RuCu5 [C2/m], (100) surface, 15.4 Å film by r2SCAN → surface energy 1.82 J/m²
(010)-oriented Ge5S2Se2Te surface [No. 8], 5.9 Å film by PBEsol → mean distance to the nearest neighbour 2.446 Å, distance between the film's outermost nuclei 4.198 Å, shortest distance between two atoms 2.208 Å
W3MoRu12 [Pmm2], neutral W-on-Ru antisite (site 2 of 8), 32-atom cell by r2SCAN+SOC → density of states within about 0.4 eV of the Fermi level 0.907 states/eV per atom
RbNa2SbO4 [I-42m] by PBEsol → volume 17.0 Å³ per atom
CsGeBiBr6 [No. 149], S_{Br}, 1 in 18 by r2SCAN (remark: doubtful: it includes the strain energy of another functional's geometry) → substitution energy 1.58 eV
(110)-oriented IrPdCuGa surface [No. 216], 4.2 Å film by HSE06 → density of states within about 0.2 eV of the Fermi level 0.341 states/eV per atom
Au8In [C2/m], (100) surface, 12.9 Å film by LDA (remark: doubtful) → density of states within about 0.2 eV of the Fermi level 0.312 states/eV per atom
BaSrSbI [No. 160], Sn_{Sb}, 1 in 7 by SCAN → net spin moment of the cell 1 μB, largest spin moment on one atom 0.266 μB
orthorhombic CoSe2 [No. 58], Ni_{Co}, 1 in 8 by HSE06 → substitution energy -0.07 eV
Sn4S4Se3Te [Pm], neutral Li interstitial, 24-atom cell, from the pure elements by PET-MAD-S 1.6 (machine-learned potential) (remark: doubtful: it includes the strain energy of another functional's geometry) → formation energy -2.03 eV
Pb3Sn2HgTe6 [No. 6], Sb_{Te} (next to 5 Pb and 1 Sn), 1 in 12 by r2SCAN+SOC (remark: doubtful: the cells may differ in a second way, such as a distortion that only some of them made, so their differences needn't come from the stated change) → density of states within about 0.4 eV of the Fermi level 0.315 states/eV per atom
Pt3Ag [No. 187], C_{i}^{0}, 36-atom cell, Pt-rich by PET-MAD-S 1.6 (machine-learned potential) → formation energy 1.47 eV